- Al3Pd4Ca2 in Cmce: r2SCAN+rVV10 shear modulus of elasticity 35 GPa, elastic modulus 93 GPa
- Al2Zn2Ca in I4/mmm: r2SCAN+rVV10 shear modulus of elasticity 43 GPa, elastic modulus 108 GPa
- TiMg in Cmme: DFT-PBEsol shear modulus of elasticity 30 GPa, elastic modulus 78 GPa
- InCu5Y12 in Immm: DFT-r2SCAN shear modulus of elasticity 26 GPa, elastic modulus 68 GPa
- SnRhK in P4/nmm: DFT-r2SCAN shear modulus of elasticity 16 GPa, elastic modulus 39 GPa
- TiScO3 in R-3: r2SCAN+U shear modulus of elasticity 58 GPa, elastic modulus 158 GPa
- Nb4Ca5O15 in P-3c1: DFT-r2SCAN shear modulus of elasticity 77 GPa, elastic modulus 198 GPa
- scheelite-type ThGeO4: DFT-r2SCAN shear modulus of elasticity 71 GPa, elastic modulus 189 GPa
- Sc5PTe4 in R-3m: r2SCAN+rVV10 shear modulus of elasticity 41 GPa, elastic modulus 103 GPa
- Bi2SiO5 in Cmc21: r2SCAN+rVV10 shear modulus of elasticity 53 GPa, elastic modulus 133 GPa
- In3BiS6 in P21/m: r2SCAN+rVV10 shear modulus of elasticity 22 GPa, elastic modulus 55 GPa
- Ru4TaHf3 in Im-3m: DFT-r2SCAN shear modulus of elasticity 100 GPa, elastic modulus 261 GPa
- ordered Hg0.25Cd0.75Se in Pmn21: r2SCAN+rVV10 shear modulus of elasticity 14 GPa, elastic modulus 37 GPa
- Fe6Ge2B in P-62m: DFT-r2SCAN shear modulus of elasticity 86 GPa, elastic modulus 222 GPa
- CdCu2GeTe3S in Cm: r2SCAN+rVV10 shear modulus of elasticity 24 GPa, elastic modulus 63 GPa
- Co5Al4Si in P4/mmm: DFT-r2SCAN shear modulus of elasticity 119 GPa, elastic modulus 298 GPa